GGA-PBEsol run on NiRu3Si8 [Pm-3m] finished: DOS within ~0.4 eV of EF = 0.461 states/eV per atom
GGA-PBEsol run on CuAl [R-3m], substitutional manganese on the copper site, 1 in 16 finished: DOS within ~0.4 eV of EF = 0.361 states/eV per atom, spin polarization P close to the Fermi level = -4.01 %, net spin magnetization integrated over the cell = 2.763 Bohr magnetons, maximum spin magnetic moment on a single atom = 2.586 Bohr magnetons
GGA-PBE run on R8 Ge finished: DOS within ~0.4 eV of EF = 0.165 states/eV per atom
GGA-PBE run on CaGeSi [Cm], substitutional arsenic on the silicon site, 1 in 12 (remark: doubtful) finished: DOS within ~0.4 eV of EF = 0.245 states/eV per atom
GGA-PBEsol run on CaAg [Cmcm], neutral silver monovacancy, 24-atom cell finished: DOS within ~0.4 eV of EF = 0.559 states/eV per atom
GGA-PBE run on Hf3CN2 [P-3m1], substitutional zirconium on the hafnium site (next to 6 N), under +0.8% of biaxial strain in the (0001) plane ({111} on the underlying cubic axes), 16.7% Zr finished: DOS within ~0.4 eV of EF = 0.274 states/eV per atom
GGA-PBEsol run on In2GaAs2Sb [P3m1], Hg substituting for Ga, 1 in 4 finished: DOS within ~0.4 eV of EF = 0.142 states/eV per atom
GGA-PBEsol run on Li2AuGa [F-43m], substitutional lead on the gallium site, 12.5% Pb finished: DOS within ~0.4 eV of EF = 0.302 states/eV per atom
PBE+D3 run on BaCd [Pm-3m] finished: DOS within ~0.4 eV of EF = 0.799 states/eV per atom, highest zone-center phonon frequency of the computed cell = 81.35 1/cm
GGA-PBEsol run on MnS2 [Fd-3m] finished: DOS within ~0.4 eV of EF = 0.395 states/eV per atom, spin polarization P close to the Fermi level = -9.47 %, maximum spin magnetic moment on a single atom = 2.626 Bohr magnetons; vs experiment: MnS2 (pyrite, Pa-3): ordered moment = 5 μB (for Mn)
r²SCAN run on fcc Cu, aluminum at a substitutional site, 1 in 27 (remark: doubtful: the k-mesh, or the interpolation on it, may be too coarse) finished: DOS within ~0.4 eV of EF = 0.318 states/eV per atom
vdW-DF run on PdNiSi2 [Pmn21] finished: DOS within ~0.4 eV of EF = 0.287 states/eV per atom
BLYP run on Ti2VN3 [I4/mmm], substitutional cobalt on the vanadium site, 1 in 5 finished: DOS within ~0.4 eV of EF = 0.589 states/eV per atom
r²SCAN run on ZrReSi [P31m], Sc substituting for Zr, 1 in 9 finished: DOS within ~0.4 eV of EF = 0.314 states/eV per atom
GGA-PBE run on B27 TiSi finished: DOS within ~0.4 eV of EF = 0.396 states/eV per atom
GGA-PBE run on Si2GeSn [P3m1], Mg substituting for Sn, 11.1% Mg finished: DOS within ~0.4 eV of EF = 0.129 states/eV per atom
SCAN run on Cd2SnSSe2 [P3m1], substitutional gallium on the cadmium site (next to 6 Se), 12.5% Ga finished: DOS within ~0.4 eV of EF = 0.137 states/eV per atom
GGA-PBE run on Ti2NbN3 [P-3m1], substitutional oxygen on the nitrogen site (next to 6 Ti), 1 in 12 finished: DOS within ~0.4 eV of EF = 0.444 states/eV per atom
optB88-vdW run on SnGe3 [P63mc] finished: DOS within ~0.4 eV of EF = 0.106 states/eV per atom
GGA-PBE run on IrNi2Pt2Al5 [Cm] finished: DOS within ~0.4 eV of EF = 0.382 states/eV per atom
GGA-PBEsol run on AuTl2 [I4/mcm], substitutional lead on the thallium site, 6.25% Pb finished: DOS within ~0.4 eV of EF = 0.447 states/eV per atom
GGA-PBEsol run on InSbSe3, neutral selenium antisite on the antimony site in a sheet, 20-atom cell (remark: doubtful) finished: DOS within ~0.4 eV of EF = 0.180 states/eV per atom
GGA-PBE run on Sr2CaReS6 [I4/m] (remark: doubtful: the average over energy may be far from the value at the Fermi level itself, and can even change the other way) finished: DOS within ~0.4 eV of EF = 0.534 states/eV per atom
r²SCAN run on WMoSi4 [P21/m], neutral tungsten monovacancy, 24-atom cell finished: DOS within ~0.4 eV of EF = 0.089 states/eV per atom